{"formula": "Li2CoCrO4", "sg": "No. 12", "xc": "PBEsol", "unit cell dimension a [Å]": 9.577, "unit-cell parameter b [Å]": 2.827, "c-axis length [Å]": 4.914, "density [g/cm^3]": 4.783, "average distance from each atom to its closest neighbor [Å]": 1.961, "lattice parameter β (conventional cell) [degrees]": 99.79}
{"formula": "WSi", "sg": "P4/nmm", "xc": "r2SCAN-L", "computed band gap [eV]": 0.00}
{"formula": "Pb3SeO6", "sg": "No. 148", "case": "lattice fixed to that of Ba3SeO6", "xc": "DD-r2SCANH", "computed lowest direct bandgap [eV]": 2.929}
{"formula": "Y4CoCuS2", "sg": "Amm2", "case": "+3% biaxial strain in the (001) plane", "xc": "SevenNet-0 (machine-learned potential)", "volume per atom [Å^3/atom]": 21.9}
{"formula": "Rb2InBiBr6", "sg": "No. 225", "xc": "LDA", "remark": "without LO-TO splitting", "highest optical phonon frequency at Γ [cm-1]": 161}
{"formula": "FePtCu2", "sg": "No. 119", "xc": "MACE-MPA-0 (machine-learned potential)", "bulk modulus K [GPa]": 178}
{"formula": "TiNbNi2Cd2", "sg": "No. 164", "xc": "PET-OMat-S (machine-learned potential)", "elastic constant C44 [GPa]": 34.60, "Voigt-Reuss-Hill Poisson ratio ν_VRH": 0.348, "speed of sound (longitudinal, polycrystalline) [km/s]": 4.792, "transverse wave speed cT in a polycrystalline solid [km/s]": 2.315, "Debye temperature ΘD from the average sound velocity [K]": 309.1}
{"formula": "Co2PtPd8", "sg": "No. 12", "case": "lattice fixed to that of Co2PtNi8", "xc": "PBEsol", "D(E) averaged from about 0.4 eV below to about 0.4 eV above EF [states/eV per atom]": 1.034, "spin polarization near the Fermi level [%]": -19.87, "largest atomic spin magnetic moment [Bohr magnetons]": 1.736}
{"formula": "InB3P4", "sg": "No. 156", "xc": "HSE06", "computed band gap [eV]": 0.00}
{"formula": "BaAg2SiSe2Te2", "sg": "Fmm2", "case": "+1% uniaxial strain along [001]", "xc": "r2SCAN", "computed lowest direct bandgap [eV]": 0.987}
{"formula": "AgAu2In", "sg": "No. 36", "xc": "PBEsol", "formation energy from the elements [eV atom⁻¹]": -0.07}
{"formula": "Cu3AgZn2Si2Se8", "sg": "C2", "xc": "HSE06", "volume per atom [Å^3/atom]": 22.2}